Simulation summary

compound & system & theory & remark & result \\
\hline
a shorted capacitor of wurtzite Al0.67Sc0.33N (0001) between W(110) electrodes & 8 cation planes thick, ordered alloy with zigzag chains of the rarer cation, bcc W strained to fit the film, abrupt single-domain model, with 1 N added for each outermost cation at its top interface & RPBE on r2SCAN+rVV10 geometries & not checked against measurements; an electrode reconstructed & interface-averaged electron Schottky barrier in the up-polarized state minus that in the down-polarized state -0.35 eV; energy difference between polarization states (up minus down) -2.06 J m-2 \\
tetragonal P4mm BaTiO$_{3}$(001) ferroelectric capacitor with Pt(001) electrodes under short-circuit boundary conditions & 17-cation-plane film, BaO-ended, fcc Pt epitaxially strained to the film, abrupt interfaces, one polar domain, outermost cation layer at the top interface 100 % Pb & TASK on r2SCAN+rVV10 geometries & not checked against measurements & interface-averaged electron Schottky barrier in the up-polarized state minus that in the down-polarized state -0.38 eV \\